[r2SCAN] amorphous InGaZnO4, Ga atom (bonded to 4 O; 3.65 Å from the defect) at an O vacancy holding one H (charge +1; as H on metal; the missing O was bonded to 1 In, 1 Ga and 2 Zn; nearest metals Ga at 1.9 Å, In at 2.3 Å, Zn at 2.6 Å, Zn at 3.1 Å and In at 3.6 Å) (remark: such values missed their lab check; a learned potential made the glass; includes a lasting rearrangement of the glass): NQCC C_Q for Ga-71 = 13.5 MHz, quadrupolar asymmetry parameter η_Q = 0.30